Simulation summary

At the HSE06 hybrid DFT level, Ba2SbVO6 (#38) (keeping the Pb2SbVO6 lattice) shows a calculated lowest direct band-gap energy E_dir of 3.044 eV.